Calculated properties

## Nd2Cu2O5 (space group Pbam)
r2SCAN results
remark: 4f levels left out; 4f moments left out
slope of Eg versus pressure: -4.6 meV/GPa
computed volumetric deformation potential of the energy gap: 0.65 eV
computed direct band gap deformation potential ∂Eg,dir/∂ln V: 0.74 eV
d ln M/d ln V: 0.38
B: 142 GPa

## Li3La3PbSn2 (space group P-62m, #189)
r2SCAN results
density of states at the Fermi energy including spin-orbit interaction: 0.06 per eV per atom

## NbNi2P2 (space group P-3m1, #164)
r2SCAN results
plasma frequency: 4.70 eV
square root of the mean-square Fermi velocity: 4.39 ×10⁵ m/s
interconnect figure of merit ρλ: 10.4 ×10⁻¹⁶ Ω m²
smallest principal plasma frequency: 4.41 eV
largest principal plasma frequency: 5.24 eV
best-axis ρλ: 8.88 ×10⁻¹⁶ Ω m²

## Sr2AlH7 (space group C2/c, #15)
r2SCAN results
mean Bader charge on strontium atoms: 1.53 e
mean Bader charge on aluminum atoms: 2.35 e
mean Bader charge on hydrogen atoms: -0.77 e

## Ti4CP2N (space group P-3m1, #164)
r2SCAN results
mean atomic volume: 12.4 Å3/atom

## KSrSmBr6 (space group P-31c, #163)
r2SCAN+rVV10 results
effective mass of holes in the a–b plane: 10 m₀
hole effective mass along the c axis: 1.2 m₀

## ZnMnIn4S8 (space group Cm, #8)
r2SCAN+rVV10 results
magnetic moment per atom: 0.00 μB per atom

## Y5CoSb2 (space group Pnma, #62)
r2SCAN+rVV10 results
modulus of rigidity: 38.8 GPa
Young's modulus (Y): 96.8 GPa
Poisson ratio: 0.25
theoretical density: 5.89 g/cm3
B: 63.8 GPa
A^U: 0.44

## ScTiFe4 (space group F-43m, #216)
r2SCAN results
modulus of rigidity: 82.1 GPa
Young's modulus (Y): 204 GPa
Poisson ratio: 0.24
theoretical density: 6.27 g/cm3
B: 133 GPa
A^U: 0.12

## SrRh4In2Ge4 (space group I-42m, #121)
r2SCAN results
optical absorption per unit volume of a small spherical particle in water between 400 and 700 nm: 9.7 μm²/μm³
optical absorption per unit volume of a small spherical particle in water between 700 and 1350 nm: 2.5 μm²/μm³

## C18H18CoN4O6 (space group P-1, #2)
r2SCAN+rVV10 results
elastic constant C11: 27.2 GPa
elastic constant C12: 18.8 GPa
elastic constant C13: 18.1 GPa
elastic constant C22: 57.7 GPa
elastic constant C23: 12.3 GPa
elastic constant C33: 43.7 GPa

## BaYOsO6 (space group P312)
r2SCAN results
local magnetic moment on Os: 0.42 μ_B